compound  symmetry  functional  formation energy [eV per atom]
LaNbSiO  P4/nmm  r2SCAN meta-GGA  -1.76
LiFe5O8  P4332  r²SCAN+U  -1.79